DFT results

Ta₁₄Ni [P4₂/mnm, No. 136] was studied in DFT-r2SCAN, where its N(EF) with SOC equals 0.84 per eV per atom and its E_coh (SOC) equals 7.34 eV per atom.